According to r2SCAN+U+rVV10, NiW₂O₇ (C2/m) has a magnetization M of 0.0 μB per atom.